{"compound": "ZrReSi", "space_group": "P31m", "system": "neutral H interstitial, 27-atom cell, from the pure elements", "method": "r2SCAN", "defect formation energy [eV]": 0.04}
{"compound": "GeSi2N4", "space_group": "Imma", "system": "neutral F interstitial, 28-atom cell, from the pure elements", "method": "PBEsol", "defect formation energy [eV]": 1.95}
{"compound": "NbTaLi2O6", "space_group": "Amm2", "system": "neutral Li-site vacancy, 30-atom cell, from the pure elements", "method": "PBE", "defect formation energy [eV]": 4.85}
{"compound": "SnTaSe4", "space_group": "P-3m1", "system": "neutral Sn interstitial, 24-atom cell, from the pure elements", "method": "SevenNet-0 (machine-learned potential)", "remark": "doubtful: it includes the strain energy of another functional's geometry", "defect formation energy [eV]": 0.62}
{"compound": "cubic SnBaO3", "space_group": "Pm-3m", "system": "neutral Sn-site vacancy, 40-atom cell, from the pure elements", "method": "rSCAN", "remark": "doubtful: it includes the strain energy of another functional's geometry", "defect formation energy [eV]": 11.45}
{"compound": "Zn6S4SeTe", "space_group": "P3m1", "system": "neutral Zn-site vacancy (site 3 of 6), 36-atom cell, from the pure elements", "method": "r²SCAN+D3(BJ)", "remark": "doubtful: it includes the strain energy of another functional's geometry", "defect formation energy [eV]": 3.25}
{"compound": "A15 PtMo3", "system": "neutral Mo-site vacancy, 32-atom cell, Pt-rich", "method": "SCAN", "remark": "doubtful: it includes the strain energy of another functional's geometry", "defect formation energy [eV]": 2.04}
{"compound": "Al3PAs2", "space_group": "P3m1", "system": "neutral P-site vacancy (site 1 of 2), 36-atom cell, from the pure elements", "method": "LDA", "defect formation energy [eV]": 4.19}
{"compound": "GeSiO4", "space_group": "P-421m", "system": "neutral O-site vacancy (next to 2 Ge and 1 Si), 24-atom cell, from the pure elements", "method": "r2SCAN", "remark": "doubtful: it includes the strain energy of another functional's geometry", "defect formation energy [eV]": 5.18}
{"compound": "Al2GaScO6", "space_group": "R3", "system": "neutral Ga-on-Sc antisite defect, 40-atom cell, from the pure elements", "method": "PBEsol", "defect formation energy [eV]": 3.97}
{"compound": "4H-SnSe2", "space_group": "P63mc", "system": "neutral Se vacancy (site 1 of 2), under -3% of biaxial strain in the (0001) plane, 24-atom cell, Se-rich", "method": "PBE+D3(BJ)", "defect formation energy [eV]": 1.32}
{"compound": "PbZn", "space_group": "Pm-3m", "system": "neutral Zn-site vacancy, 32-atom cell, Pb-rich", "method": "MACE-MPA-0 (machine-learned potential)", "defect formation energy [eV]": 0.07}